Calculated properties

Calculations on HfTiTa4Nb2C8 (space group P-1) with RPBE (remark: doubtful: it includes the strain energy of another functional's geometry) yield a formation energy per atom of -0.7 eV/atom.

Calculations on orthorhombic ZnTa<sub>3</sub>Ga (space group Cmmm, No. 65) with DFT (PBEsol) yield a formation energy per atom of -0.1 eV/atom.

Calculations on rhombohedral BiSbSe<sub>2</sub>Te (space group R3m, No. 160) with r²SCAN+D3(BJ) yield a formation energy per atom of -0.3 eV/atom.

Calculations on orthorhombic CrMo<sub>2</sub>B<sub>12</sub> (space group Immm, No. 71) with SevenNet-0 (machine-learned potential) yield a formation energy per atom of -0.2 eV/atom.

Calculations on rhombohedral ZnCdTiSnO<sub>6</sub> (space group R3, No. 146) with DFT (LDA) (remark: doubtful: it includes the strain energy of another functional's geometry) yield a formation energy per atom of -2.2 eV/atom.

Calculations on HfPtSi (space group Pnma) with DFT (PBEsol) yield a formation energy per atom of -1.2 eV/atom.

With DFT (PBE), we obtain for orthorhombic Pt<sub>2</sub>InAs (space group Pmn2<sub>1</sub>, No. 31) (remark: doubtful: it includes the strain energy of another functional's geometry) a formation energy per atom of -0.3 eV/atom.

With DFT (LDA), we obtain for orthorhombic CsHClF (space group Ima2, No. 46) (remark: doubtful: it includes the strain energy of another functional's geometry) a formation energy per atom of -2.0 eV/atom.

With r²SCAN+rVV10, we obtain for cubic Na<sub>3</sub>AsSe<sub>3</sub> (space group P2<sub>1</sub>3, No. 198) (remark: doubtful: it includes the strain energy of another functional's geometry) a formation energy per atom of -1.0 eV/atom.

With optB86b-vdW, we obtain for tetragonal Rb<sub>2</sub>TaNbO<sub>6</sub> (space group I4mm, No. 107) (remark: doubtful: it includes the strain energy of another functional's geometry) a formation energy per atom of -2.8 eV/atom.

Calculations on a 2D slab of monoclinic Zr<sub>2</sub>Se<sub>3</sub>S (space group Cm, No. 8) (thickness 1 layer) with revTPSS (remark: doubtful: it includes the strain energy of another functional's geometry) yield a formation energy per atom of -1.5 eV/atom.

Calculations on CsNiCl3 (space group P63/mmc) with DFT (PBE) yield a formation energy per atom of -1.3 eV/atom.